Simulation summary

- SrPb2BaO4 (Cmmm, orthorhombic): HSE06 energy of formation -1.75 eV per atom
- Zr2HfSTe5 (Cm, monoclinic), 2D slab, 1 layer: TM (remark: doubtful: it includes the strain energy of another functional's geometry) energy of formation -0.98 eV per atom